Calculated properties

Calculations on AgGaSe$_2$O$_8$ [#12] with SevenNet-l3i5 (machine-learned potential) yield a mean atomic volume of 15 Å^3/atom. Calculations on S substituting for O in CaCoC2O6 [R-3] (1 in 24) with HSE06 yield a calculated max. energy gap near E$_F$ of 4.177 eV, a calculated ε(lowest unoccupied) − ε(highest occupied) of 4.177 eV, a total spin moment m$_s$ of the cell of 12 μ_B and a max. atomic spin moment m$_s$ of 2.736 μ_B. Calculations on a substitutional As impurity at the Te site in Y$_4$GeBi$_2$Te [#10] (1 in every 4 substituted) with HSE06 yield a substitution energy of 0.1 eV. With v2-sregTM, we obtain for MgMn2Zn3Se6 [P-62m] a density of states within about 0.4 eV of the Fermi energy of 0.055 states/eV per atom, a spin polarization around the Fermi energy of 82.00 % and a max. atomic spin moment m$_s$ of 4.342 μ_B. Calculations on Ti$_2$PBi [#194] with r²SCAN+SOC yield a density of states within about 0.4 eV of the Fermi energy of 0.528 states/eV per atom. With GGA-PBEsol, we obtain for the (100) face of ordered Ga$_{0.8}$Al$_{0.2}$Sb [#82] (slab thickness = 14.5 Å) an EA of 4.2 eV. With r²SCAN+rVV10, we obtain for MnAu$_2$Ag$_6$ [#12] an enthalpy of formation of -0.1 eV per atom. Calculations on a substitutional Ca impurity at the Mg site (site 6 of 6) in Mg$_4$YCu [#65] (1 in every 32 substituted) with r²SCAN yield a substitution energy of 0.4 eV. With MS-B86bl, we obtain for Sc$_3$InGaN$_5$ [#44] a calculated max. energy gap near E$_F$ of 1.309 eV and a calculated ε(lowest unoccupied) − ε(highest occupied) of 1.309 eV. With GGA-PBEsol, we obtain for a substitutional O impurity at the N site (site 3 of 4) in Hf$_6$ZrN$_7$ [#12] (1 in every 21 substituted) a density of states within about 0.4 eV of the Fermi energy of 0.308 states/eV per atom. Calculations on Zr$_5$TiN [#8] with PET-OMat-S (machine-learned potential) yield a transverse elastic wave velocity in the polycrystal of 2.690 km s⁻¹ and a θ$_D$ from the mean sound velocity of 331.2 K. With rVV10, we obtain for Y substituting for In (site 2 of 2) in ε-InSe [P-6m2] (1 in 16) a calculated ε(lowest unoccupied) − ε(highest occupied) of 0.022 eV. Calculations on the (0001) face of Ni$_3$Fe [#194] (slab thickness = 6.0 Å) with GGA-PBEsol yield a γ$_{surf}$ of 2.4 J/m^2. Calculations on Cd$_2$Hg$_2$STe$_3$ [#8] with HSE06 yield a calculated bandgap of 0.3 eV. With TASK, we obtain for a substitutional Re impurity at the Ca site in lime (CaO) (1 in every 16 substituted) a total spin moment m$_s$ of the cell of 1 μ_B and a max. atomic spin moment m$_s$ of 0.968 μ_B. Calculations on the (110) face of TiV$_2$Cr [#123] (slab thickness = 6.2 Å) with r²SCAN+rVV10 yield a workfunction of 4.8 eV. Calculations on B$_5$N$_4$As [#119] with HSE06 yield a calculated bandgap of 0.7 eV. Calculations on the (11$\bar{2}$0) face of KNaHg$_2$Br$_6$ [#148] (slab thickness = 7.1 Å) with HSE12+SOC (remark: doubtful: it includes the strain energy of another functional's geometry) yield a γ$_{surf}$ of 0.0 J/m^2. With r²SCAN, we obtain for MgPt$_2$In [#139] a cell parameter a of 4.188 Å, a lattice constant c of 7.518 Å, a mass density of 13.33 g/cm3, a mean nearest-neighbor separation of 2.814 Å and a minimum interatomic distance of 2.814 Å. Calculations on Nb$_2$IrCo$_3$ [#194] with r²SCAN yield a cell parameter a of 4.770 Å, a lattice constant c of 8.073 Å, a mass density of 11.58 g/cm3, a mean nearest-neighbor separation of 2.497 Å and a minimum interatomic distance of 2.328 Å. With PET-MAD-S 1.6 (machine-learned potential), we obtain for CuAg$_2$AsS$_4$ [#5] an energy relative to the composition-weighted average of Cu$_3$AsS$_4$ and Ag$_3$AsS$_4$ in their I$\bar{4}$2m forms of -3.719 meV per atom. With HSE06+D3, we obtain for a 2D sheet of C$_3$NH$_5$Br [#2] (1-layer slab) an EA of 2.6 eV. With HSE06, we obtain for the (010) surface of FeGaGe [Fddd] (8.5 Å film) a calculated bandgap of 0.0 eV. Calculations on a neutral Sr-on-Ca antisite defect (3-fold site) in Sr$_2$Ca$_3$Zn$_2$ [#2] (35-atom host supercell) with rev-vdW-DF2 yield a density of states within about 0.4 eV of the Fermi energy of 1.150 states/eV per atom. Calculations on Ni9AgAu2C3 [P-3m1] with optPBE-vdW yield an enthalpy of formation of 0.1 eV per atom. Calculations on the (010) face of CoNiAs [#62] (slab thickness = 5.2 Å) with GGA-PBEsol yield a workfunction of 4.7 eV. Calculations on the (100) surface of MgLaCu2Al [I-4m2] (8.3 Å film) with GGA-PBEsol (remark: doubtful) yield a density of states within about 0.2 eV of the Fermi energy of 0.857 states/eV per atom. With HSE06, we obtain for the (100) face of In$_2$AlAs$_2$Sb [#119] (slab thickness = 8.6 Å) a γ$_{surf}$ of 0.5 J/m^2. Calculations on a slab model of the (0001) surface of Ti$_2$W$_3$ (around 9 Å thick, {111} surface in the parent cubic setting, substitutional Ta on the outermost Ti sites) with v2-sregTM yield a workfunction of 3.7 eV. Calculations on a neutral F interstitial defect in Ta2WVS8 (tantalum tungsten vanadium sulfide) [No. 25] (24 atoms/cell) with GGA-PBEsol yield a density of states within about 0.4 eV of the Fermi energy of 0.483 states/eV per atom, a total spin moment m$_s$ of the cell of 0.000 μ_B and a max. atomic spin moment m$_s$ of 0.000 μ_B. Calculations on Cr2CuN [Pmmn] with r²SCAN yield a calculated bandgap of 0.0 eV. Calculations on orthorhombic CaZrO3 [Pnma] with AM05 yield a calculated max. energy gap near E$_F$ of 3.985 eV and a calculated ε(lowest unoccupied) − ε(highest occupied) of 3.985 eV.